DFT results

SiCl4 on the Si(100)-(2×1):Br surface, one Br on every dimer atom, coverage 0.85 per nm², intact
functional: r2SCAN+rVV10
remark: not checked against measurements
ΔE_ads (negative means binding): -0.31 eV

CH2CHOH adsorbed on the Rh(111) surface
functional: rev-vdW-DF2
remark: this method missed its lab check
binding energy to the surface (negative if bound): -1.33 eV
ΔEf (vs. CH4(g), H2O(g), H2(g)): 1.62 eV

OsO4/hydroxylated α-Al2O3(0001), bridging OH density 15.3 nm⁻², coverage 0.73 per nm², intact
functional: rev-vdW-DF2//r2SCAN+rVV10
remark: not checked against measurements
ΔE_ads (negative means binding): -0.54 eV

benzotriazole adsorbed on fluorinated monoclinic HfO2(-111), with 18.3 F per nm², coverage 0.76 per nm², intact
functional: r2SCAN+rVV10
remark: not checked against measurements; the surface is metastable, as it has a lower form; a bond of the surface opens
ΔE_ads (negative means binding): -1.72 eV

N2O on hydroxylated β-phase Ga2O3(010), 5.8 terminal and 5.8 bridging OH per nm², coverage 0.73 per nm², intact
functional: RPBE-D3//r2SCAN+rVV10
remark: not checked against measurements
ΔE_ads (negative means binding): -0.25 eV

HCOOH adsorbed on bare amorphous InGaZnO4, coverage 0.86 per nm², intact
functional: rev-vdW-DF2//r2SCAN+rVV10
remark: not checked against measurements; one small patch, and a learned potential made the glass; at best metastable, as a reacted form is lower in r2SCAN+rVV10
ΔE_ads (negative means binding): -1.29 eV

C2H2 adsorbed on amorphous SiO2 with 4.1 OH per nm², coverage 0.69 per nm², intact
functional: ωB97M-V//r2SCAN+rVV10
remark: the same calculation in r2SCAN+rVV10 missed its lab check; one small patch, and a learned potential made the glass; the surface is metastable, as it has a lower form; at best metastable, as a reacted form is lower in r2SCAN+rVV10
ΔE_ads (negative means binding): -0.46 eV

RhF3 adsorbed on the Al/Rh-terminated RhAl(110) surface
functional: RPBE//rev-vdW-DF2
remark: the same calculation in rev-vdW-DF2 missed its lab check; some starts fell apart, so it may be short-lived
binding energy to the surface (negative if bound): -3.91 eV
formation energy with Rh(s), HF(g) and H2(g) as reference states: 0.33 eV

N2H4 on clean NiSi(010) (Pnma setting, b the shortest axis), coverage 0.89 per nm², intact
functional: vdW-DF2
remark: not checked against measurements; the thin slab distorts; the surface is metastable, as it has a lower form; at best metastable, as a reacted form is lower in r2SCAN+rVV10
ΔE_ads (negative means binding): -0.95 eV

O3 adsorbed on Cu(111)
functional: rev-vdW-DF2
remark: this method missed its lab check; some starts fell apart, so it may be short-lived
binding energy to the surface (negative if bound): -2.43 eV
energy of formation from H2O(g) and H2(g): 6.16 eV

Ni(iPr-amd)2 adsorbed on Al/Ni-terminated NiAl(110) precovered with 8.5 H per nm², 1.64 nm² cell, iPr-amd: N,N'-diisopropylacetamidinate
functional: optB88-vdW//rev-vdW-DF2
remark: the same calculation in rev-vdW-DF2 missed its lab check on clean surfaces
binding energy to the surface (negative if bound): -1.46 eV

SiMe2(NMe2)2 adsorbed on TiN(111), with a full layer of O in the places of the next N, coverage 1.08 per nm², intact
functional: rev-vdW-DF2
remark: not checked against measurements; an idealized termination; a bond of the surface opens
ΔE_ads (negative means binding): -1.33 eV

CH3I adsorbed on Mo/N-terminated β-Mo2N(001)
functional: RPBE//rev-vdW-DF2
remark: the same calculation in rev-vdW-DF2 missed its lab check
binding energy to the surface (negative if bound): -0.37 eV
ΔEf (vs. CH4(g), HI(g), H2(g)): 0.36 eV

HCl on θ = 0.5 ML O (threefold hollows, 2×1) on W(110), coverage 0.88 per nm², intact
functional: vdW-DF2
remark: not checked against measurements; at best metastable, as a reacted form is lower in r2SCAN+rVV10
ΔE_ads (negative means binding): -0.26 eV

HCl/monolayer WS2, freestanding, coverage 0.72 per nm², intact
functional: ωB97M-V//r2SCAN+rVV10
remark: not checked against measurements
ΔE_ads (negative means binding): -0.16 eV

vtms adsorbed on Al-terminated θ-CuAl2(001), vtms: vinyltrimethylsilane, SiC5H12
functional: optB88-vdW//rev-vdW-DF2
remark: the same calculation in rev-vdW-DF2 missed its lab check
binding energy to the surface (negative if bound): -1.58 eV
ΔEf (vs. CH4(g), SiH4(g), H2(g)): 1.50 eV

SiI3N(C(CH3)(NCH3))(CH3) adsorbed on Co/Si-terminated CoSi(100)
functional: optB88-vdW//rev-vdW-DF2
remark: the same calculation in rev-vdW-DF2 missed its lab check; a lower, chelated state may have been missed; some starts fell apart, so it may be short-lived
binding energy to the surface (negative if bound): -2.03 eV
E_form relative to CH4, NH3, SiH4, HI and H2 gases: -0.33 eV

GaEt3 adsorbed on β-Si3N4(0001) with 6.0 F and 6.0 NH per nm², coverage 0.67 per nm², intact
functional: HSE06-D3//r2SCAN+rVV10
remark: not checked against measurements
ΔE_ads (negative means binding): -0.78 eV

Mo(CH2CHCH2)Cp(CO)2 adsorbed on Mo(110) precovered with 4.6 H per nm², 1.75 nm² cell
functional: RPBE//rev-vdW-DF2
remark: the same calculation in rev-vdW-DF2 missed its lab check on clean surfaces; a bond is so stretched that an adsorbate may be little more than its pieces; an adsorbed state may be short-lived
binding energy to the surface (negative if bound): -2.22 eV

Si2H6 adsorbed on Ir(111) precovered with 13.6 F per nm², 1.03 nm² cell
functional: RPBE//rev-vdW-DF2
remark: the same calculation in rev-vdW-DF2 missed its lab check on clean surfaces; an adsorbed state may be short-lived; it may split as it lands
binding energy to the surface (negative if bound): -1.05 eV

ring fragment cyclo[CH2CH2CH2CH2CH2] bound to the Si-terminated (111) surface of C54-type TiSi2
functional: optB88-vdW//rev-vdW-DF2
remark: the same calculation in rev-vdW-DF2 missed its lab check
binding energy to the surface (negative if bound): -0.50 eV
energy of formation from CH4(g) and H2(g): 2.98 eV

AlMe3 adsorbed on bare α-MoO3(010), coverage 0.77 per nm², intact
functional: r2SCAN+rVV10
remark: not checked against measurements; the gap nearly closes, so it's sensitive to the cell and method; counts from the monomer, though the vapour can be largely dimers; at best metastable, as a reacted form is lower in r2SCAN+rVV10
ΔE_ads (negative means binding): -0.86 eV

SiH4 on wurtzite-type ZnO(10-10) bearing 3.0 singly coordinated OH, 3.0 bridging OH and 3.0 molecular H2O per nm², coverage 0.75 per nm², intact
functional: r2SCAN+rVV10
remark: not checked against measurements
ΔE_ads (negative means binding): -0.32 eV

aniline adsorbed on a free monolayer of WSe2, coverage 0.66 per nm², intact
functional: HSE06-D3//r2SCAN+rVV10
remark: not checked against measurements
ΔE_ads (negative means binding): -0.89 eV

atomic F adsorbed on Si0.5Ge0.5(100)-(2×1), with one Cl on each dimer atom, coverage 0.82 per nm²
functional: RPBE-D3//r2SCAN+rVV10
remark: not checked against measurements; one random arrangement of the alloy; a bond of the surface opens
ΔE_ads (negative means binding): -3.79 eV
adsorption energy referenced to half a gas-phase F2 molecule: -2.81 eV

DMAC on Ge(110) with every top-layer Ge atom capped by one H, coverage 0.74 per nm², intact
functional: r2SCAN+rVV10
remark: not checked against measurements; counts from the monomer, though the vapour can be largely dimers
ΔE_ads (negative means binding): -0.55 eV

SiH4 adsorbed on fluorinated rutile TiO2(110), with 5.2 terminal F and 5.2 bridging F per nm², coverage 0.87 per nm², intact
functional: RPBE-D3//r2SCAN+rVV10
remark: not checked against measurements; depends on the slab's thickness; the surface is metastable, as it has a lower form; at best metastable, as a reacted form is lower in r2SCAN+rVV10
ΔE_ads (negative means binding): -0.19 eV

atomic N adsorbed on Ru(0001), with a quarter layer of O in hcp hollows (2×2), coverage 0.99 per nm²
functional: RPA@PBEsol//r2SCAN+rVV10
remark: not checked against measurements
ΔE_ads (negative means binding): -4.92 eV

AlI adsorbed on Al/Sc-terminated Al3Sc(111)
functional: r2SCAN+rVV10//rev-vdW-DF2
remark: the same calculation in rev-vdW-DF2 missed its lab check
binding energy to the surface (negative if bound): -2.63 eV
formation energy with Al(s), HI(g) and H2(g) as reference states: -1.78 eV

HI adsorbed on Sc/Si-terminated ScSi(010) (axes c < a < b)
functional: optB88-vdW//rev-vdW-DF2
remark: the same calculation in rev-vdW-DF2 missed its lab check
binding energy to the surface (negative if bound): -0.73 eV

Ta(N(CH3)2)5 on Al-terminated Al3Ta(110)
functional: optB88-vdW//rev-vdW-DF2
remark: the same calculation in rev-vdW-DF2 missed its lab check
binding energy to the surface (negative if bound): -1.06 eV
energy of formation from Ta(s), CH4(g), NH3(g) and H2(g): 6.97 eV

SiF4 adsorbed on hydroxylated rutile SnO2(110), with 4.7 terminal OH and 4.7 bridging OH per nm², coverage 0.78 per nm², intact
functional: rev-vdW-DF2//r2SCAN+rVV10
remark: not checked against measurements; depends on the slab's thickness
ΔE_ads (negative means binding): -0.24 eV